Computed values

According to strained cells' levels (r2SCAN, without spin-orbit coupling), ottemannite Sn$_2$S$_3$ (temperature: 300, bands: hse06, carriers: electrons, doping: 19) has an electron DP constant of 2.1 eV.
According to strained cells' levels (r2SCAN, without spin-orbit coupling), zinc-blende ZnS (temperature: 600, bands: hse06, carriers: electrons, doping: 19) has an electron DP constant of 6.9 eV.
According to strained cells' levels (r2SCAN, without spin-orbit coupling), Mg$_2$Cd$_3$TeS$_4$ (Cmc2$_1$, #36) (temperature: 900, bands: hse06, carriers: electrons, doping: 19) has an electron DP constant of 3.5 eV.
According to strained cells' levels (r2SCAN, without spin-orbit coupling), SiTeS (Pbcm) (temperature: 600, bands: hse06, carriers: electrons, doping: 19) has an electron DP constant of 1.8 eV.
At the strained cells' levels (r2SCAN, without spin-orbit coupling) level, LiZn2F5 (C2/c) (temperature: 900, bands: hse06, carriers: electrons, doping: 19) shows an electron DP constant of 3.1 eV.
At the strained cells' levels (r2SCAN, without spin-orbit coupling) level, Zn5In2Te8 (C2) (temperature: 900, bands: hse06, carriers: electrons, doping: 19) shows an electron DP constant of 4.5 eV.
According to strained cells' levels (r2SCAN, without spin-orbit coupling), Cu$_2$Ga$_2$Te$_3$Se (C2, #5) has an electron DP constant of 6.6 eV.
According to strained cells' levels (r2SCAN, without spin-orbit coupling), In$_2$Te$_2$S (Cc, #9) (temperature: 600, bands: hse06, carriers: electrons, doping: 19) has an electron DP constant of 2.1 eV.